DFT results

Crystal	System	Method	Remark	Diameter of the largest hole left once the weakest-bound molecule is removed [Å]	Covered area fraction (van der Waals spheres)	Largest pinhole diameter [Å]	Average height of each molecule's highest atom above the surface [Å]
clean TiN (100) facet	full inhibitor layer of benzotriazole (bound by benzotriazole → C6H4N3* + ½ H2), 1.78 nm² surface unit cell, packing density 5.0 molecules/nm²	r2SCAN+rVV10	its electronic state is in doubt	1.3	1	0.3	7.1
bare W(110)	full inhibitor layer of pinacolborane (bound by HBpin → BC6H12O2* + ½ H2), 1.48 nm² cell, 2.7 molecules per nm²	r2SCAN+rVV10	this form may be reached only by further steps	4.8	0.94	1.1	5.6
a-Al2O3 (7.2 OH/nm²)	full inhibitor layer of acetylacetone (enol) (bound by Hacac + OH* → C5H7O2* + H2O), 1.11 nm² surface unit cell, packing density 3.6 molecules/nm²	r2SCAN+rVV10	one patch of a glass that a learned potential made; the slab has a lower form	2.4	0.92	2.2	4.0
clean Ru(0001) surface	full inhibitor layer of methoxytrimethylsilane (bound by SiMe3(OMe) → SiC4H11O* + ½ H2), 1.57 nm² surface unit cell, packing density 2.5 molecules/nm²	r2SCAN+rVV10	a molecule has in effect broken	5.7	0.92	1.0	5.0
bare Mo(110)	full inhibitor layer of diethyl sulfide (bound by Et2S → C2H5S* + C2H5*), 1.54 nm² cell, 2.6 molecules per nm²	r2SCAN+rVV10	-	3.8	0.88	1.2	5.2
clean Cu(111) surface	full inhibitor layer of bis(dimethylamino)dimethylsilane (bound by SiMe2(NMe2)2 → SiC6H17N2* + ½ H2), 1.48 nm² surface unit cell, packing density 2.0 molecules/nm²	r2SCAN+rVV10	the full layer is unfavourable at 200 °C and 100 Pa; this layer may not form	5.5	0.95	1.1	6.1
α-cristobalite SiO2(101) with 4.9 NH2 per nm²	full inhibitor layer of butanethiol (bound by BuSH + NH2* → C4H9S* + NH3), 1.63 nm² cell, 4.9 molecules per nm²	r2SCAN+rVV10	the slab has a lower form; this layer may not form	2.6	1	0.5	5.1